Computed values

| crystal | case | method | remark | result |
|---|---|---|---|---|
| α-quartz SiO2(0001) with 9.7 geminal silanols per nm² | etch step (*O)2Si(OH)2 + HF(g) + HF(g) → (*O)SiF(OH)2 + *OH + HF(g) (HF breaking the Si-O back bond, with a second HF as the proton's relay), 1.44 nm² cell | rev-vdW-DF2//r2SCAN+rVV10 | not checked against measurements | joint adsorption energy of both molecules prior to reaction, with negative values for bound states -1.10 eV; net reaction energy including product desorption, relative to the separated reactants 0.51 eV; energy of reaction at the most favorable site found, from isolated reactants to desorbed products -0.15 eV; energy of the adsorbed product state with respect to the separated reactants 0.12 eV |
| β-Si3N4(0001) with 6.0 OH and 6.0 NH per nm² | etch step (*N)2(*NH)Si(OH) + HF(g) + HF(g) → (*N)2SiF(OH)···*NH2 + HF(g) (HF adding across the Si-N back bond (to *NH), with a second HF as the proton's relay), 1.50 nm² cell | HSE06-D3(BJ)//r2SCAN+rVV10 | not checked against measurements; the surface is metastable, as it has a lower form | simultaneous adsorption energy of both reactant molecules (below zero when bound) -1.09 eV; energy of the separated products relative to the separated reactants 0.49 eV; energy of reaction for the most favourable site examined, with reactants and products at infinite separation 0.42 eV; energy change on forming the adsorbed products from the separated reactants -0.10 eV; E_des of the gaseous product 0.59 eV |
| Ge(110) with a monolayer of H (one on each outermost Ge atom) | etch step (*Ge)(*GeH)2GeH + HF(g) + H2O(g) → (*Ge)(*GeH)GeHF + *GeH2 + H2O(g) (HF breaking the Ge-Ge chain bond, with H2O as the proton's relay), periodic slab with a lateral area of 1.36 nm² | r2SCAN+rVV10 | not checked against measurements | simultaneous adsorption energy of both reactant molecules (below zero when bound) -0.72 eV; energy of the separated products relative to the separated reactants 0.55 eV; energy change on forming the adsorbed products from the separated reactants 0.24 eV; E_des of the gaseous product 0.30 eV |
| Si0.5Ge0.5(100) with each Si–Ge dimer capped by OH at Si and H at Ge, alternating sides along the row | etch step (*Ge)(*GeH)(*Si)Si(OH) + HF(g) + HF(g) → (*GeH)(*Si)SiF(OH) + *GeH + HF(g) (HF breaking the Si-Ge back bond, with a second HF as the proton's relay), target Si bound before the step to O at 1.66 Å, another Si at 2.36 Å and two Ge neighbours at 2.39 and 2.47 Å, 2.39 Å bond severed, in-plane cell area 1.22 nm² | rev-vdW-DF2//r2SCAN+rVV10 | not checked against measurements; one random arrangement of the alloy | simultaneous adsorption energy of both reactant molecules (below zero when bound) -1.38 eV; energy of the separated products relative to the separated reactants -0.49 eV; energy of reaction for the most favourable site examined, with reactants and products at infinite separation -0.62 eV; energy change on forming the adsorbed products from the separated reactants -1.00 eV; E_des of the gaseous product 0.52 eV |
| chlorinated α-Al2O3(0001), with 5.1 terminal Cl and 5.1 bridging OH per nm² | etch step *AlCl + *OH + HF(g) + HF(g) → *AlCl-F + HF(g) + H2O(g) (HF turning OH into H2O, with a second HF as the proton's relay), 1.37 nm² cell | rev-vdW-DF2//r2SCAN+rVV10 | not checked against measurements | simultaneous adsorption energy of both reactant molecules (below zero when bound) -0.90 eV; energy of the separated products relative to the separated reactants -0.13 eV |
| H-terminated 4H-SiC(0001) (one H per surface Si atom) | etch step (*C)3SiH + H2O(g) + H2O(g) → (*C)3Si(OH) + H2(g) + H2O(g) (H2O replacing H, with a second H2O as the proton's relay), periodic slab with a lateral area of 0.98 nm² | RPBE//r2SCAN+rVV10 | not checked against measurements; on the hexagonally stacked one of this polytype's two terraces | simultaneous adsorption energy of both reactant molecules (below zero when bound) -0.10 eV; energy of the separated products relative to the separated reactants -0.61 eV; energy change on forming the adsorbed products from the separated reactants -0.67 eV; energy required to desorb both gaseous products 0.06 eV |
| OH,H-co-terminated Si(100)-(2×1), one OH and one H per dimer, with same-side placement of every OH in the row | etch step (*Si)2(*SiH)Si(OH) + HF(g) + H2O(g) → (*Si)(*SiH)SiF(OH) + *SiH + H2O(g) (HF breaking the Si-Si back bond, with H2O as the proton's relay), lateral cell area of 1.18 nm² | HSE06-D3(BJ)//r2SCAN+rVV10 with a ωB97M-V cluster correction | not checked against measurements | joint adsorption energy of both molecules prior to reaction, with negative values for bound states -1.32 eV; net reaction energy including product desorption, relative to the separated reactants -0.98 eV; energy of the adsorbed product state with respect to the separated reactants -1.51 eV; E_des(product) 0.53 eV |
| amorphous Si2N2O with NH2, OH and NH surface densities of 1.7, 3.4 and 3.4 nm⁻², respectively | etch step (*NH)2(*O)SiF + HF(g) + H2O(g) → (*NH)(*O)SiF2 + *NH2 + H2O(g) (HF breaking the Si-N back bond, with H2O as the proton's relay), starting coordination of the Si site: 1 F at 1.59 Å + 1 O at 1.64 Å + 2 N at 1.69, 1.71 Å, scissile bond 1.71 Å, A_cell = 1.18 nm² | rev-vdW-DF2//r2SCAN+rVV10 | not checked against measurements; one patch of a glass that a learned potential made; one site of one small amorphous model; the surface is metastable, as it has a lower form | simultaneous adsorption energy of both reactant molecules (below zero when bound) -1.13 eV |
| AlN(10-10) with each topmost Al capped by one NH2 and each topmost N by one H | etch step *Al + *NH2 + HF(g) + H2O(g) → *Al-F + H2O(g) + NH3(g) (HF turning NH2 into NH3, with H2O as the proton's relay), periodic slab with a lateral area of 0.93 nm² | r2SCAN+rVV10 | not checked against measurements | simultaneous adsorption energy of both reactant molecules (below zero when bound) -1.51 eV; energy of the separated products relative to the separated reactants -1.44 eV; energy change on forming the adsorbed products from the separated reactants -1.65 eV; energy required to desorb both gaseous products 0.21 eV |
| monoclinic HfO2(-111) chlorinated to 2.3 terminal and 6.9 bridging Cl per square nanometre | etch step *HfCl2 + *O + HF(g) + HF(g) → *HfCl2-F + *O-H + HF(g) (HF splitting its H-F bond over HfCl2 and O, with a second HF as the proton's relay), at a site where one Hf atom starts bonded to O at 1.98, O at 2.03, O at 2.06, O at 2.17, O at 2.31, Cl at 2.42, Cl at 2.73 Å, 1.31 nm² cell | HSE06-D3(BJ)//r2SCAN+rVV10 | not checked against measurements; includes the strain of a crowded layer | joint adsorption energy of both molecules prior to reaction, with negative values for bound states -0.69 eV; net reaction energy including product desorption, relative to the separated reactants 0.80 eV; energy of reaction at the most favorable site found, from isolated reactants to desorbed products -1.02 eV; energy of the adsorbed product state with respect to the separated reactants 0.22 eV |
| fluorinated anatase TiO2(101), with 5.2 terminal F and 5.2 bridging F per nm² | etch step *TiF2 + *O + HF(g) + HF(g) → *TiF2-F + *O-H + HF(g) (HF splitting its H-F bond over TiF2 and O, with a second HF as the proton's relay), 1.16 nm² cell | RPBE//r2SCAN+rVV10 | not checked against measurements | simultaneous adsorption energy of both reactant molecules (below zero when bound) -0.10 eV; energy of the separated products relative to the separated reactants 1.00 eV; energy change on forming the adsorbed products from the separated reactants 1.07 eV; E_des of the gaseous product -0.07 eV |
| hydroxylated monoclinic ZrO2(-111), with 4.5 bridging OH per nm² | etch step *Zr + *OH + HF(g) + H2O(g) → *Zr-F + H2O(g) + H2O(g) (HF turning OH into H2O, with H2O as the proton's relay), 1.33 nm² cell | rev-vdW-DF2//r2SCAN+rVV10 | not checked against measurements | joint adsorption energy of both molecules prior to reaction, with negative values for bound states -1.95 eV; net reaction energy including product desorption, relative to the separated reactants -0.51 eV; energy of the adsorbed product state with respect to the separated reactants -2.18 eV; E_des of both gaseous products 1.67 eV |